Simulation summary

We ran DFT-r2SCAN on Ga₂AlBAs₄ in I4̄2m, #121 and found that its harmonic average of the effective mass of holes over crystal directions is 0.186 m0.
When W₄C₃ in Cmmm, #65 is calculated with DFT-r2SCAN, the calculated density is 16.29 g/cm³, the mean nearest-neighbor separation is 2.154 Å, the a is 6.054 Å, the unit-cell edge length b is 8.640 Å, the c lattice constant is 3.007 Å and the W-site bond distance averaged over the first neighbor shell is 2.181 Å.
When SrZnNCl in Cm, #8 is calculated with DFT-HSE06, the calculated bandgap is 2.52 eV.
We ran AM05 on Hf₂ZrIn₃ in Cmmm, #65 (remark: doubtful: it includes the strain energy of another functional's geometry) and found that its E_f is -0.28 eV per atom.
When thortveitite-type indium digermanate in C2/m, #12 is calculated with DFT-r2SCAN, the E_f is -1.84 eV per atom.
When In₃AlP₃As in R3m, #160 is calculated with HISS, the calculated direct band gap is 2.075 eV.
When Ca₃Ag₂ in P3̄m1, #164 is calculated with PET-MAD-S 1.6 (machine-learned potential), the lowest ω_opt(Γ) (< 0 if imaginary) is 65.79 1/cm.
When Rh₂B₃ in P6₃/mmc, #194 is calculated with PET-OMat-S (machine-learned potential), the compression modulus is 253 GPa.
When Ag₂GaBSSe₃ in P1, #1 ((001) in-plane biaxial strain of +2%) is calculated with DD-RSH-CAM, the calculated bandgap is 2.45 eV.
When Mo₃Cu in P2/m, #10 is calculated with MS-PBEl, the volume is 14.8 Å3/atom.
We ran PET-MAD-S 1.6 (machine-learned potential) on Cu₂ZnGeTe₂Se₂ in P1, #1 (remark: without LO-TO splitting) and found that its highest Γ-point phonon frequency is 228 1/cm.
We ran DFT-PBEsol on ScInSe₂ in R3̄m, #166 (remark: without LO-TO splitting) and found that its highest Γ-point phonon frequency is 272 1/cm.